First-principles data

| compound | symmetry | case | functional | strain energy [meV atom⁻¹] | direction-averaged in-plane stress σip (positive for tension) [GPa] |
|---|---|---|---|---|---|
| GeSb₂Se₂Te₂ | R3m | -0.8% biaxial strain in the (0001) plane | rev-vdW-DF2 | 0.911 | -0.637 |